Computed values

* TaNbV16N18 (P-6m2): PBEsol, from the elastic constants compressional wave speed in the polycrystal 9.98 km s⁻¹, S-wave velocity V_S of the polycrystalline aggregate 6.10 km s⁻¹, Debye temperature θ_D calculated from elastic constants 973 K
* AlF₃ (Pmmn): r2SCAN, from the elastic constants compressional wave speed in the polycrystal 6.40 km s⁻¹, S-wave velocity V_S of the polycrystalline aggregate 4.30 km s⁻¹, Debye temperature θ_D calculated from elastic constants 575 K